Computed values

Ga2O3(0001) (corundum structure) with an Ag(001) overlayer | r²SCAN+rVV10 (remark: this method failed a lab check: a work of adhesion's change between two substrates) | work of separation W_sep: 1.04 J m-2 | min(W_sep, 2γ_metal): 1.04 J m-2 | contact angle: 101 °